Calculated properties

According to HSE06, Zr2Ta5NbO12 (P1, #1) (remark: doubtful: it includes the strain energy of another functional's geometry) has an energy of mixing from ZrNb3O6 and ZrTa3O6 in the R-3 structure of -2.267 meV/atom.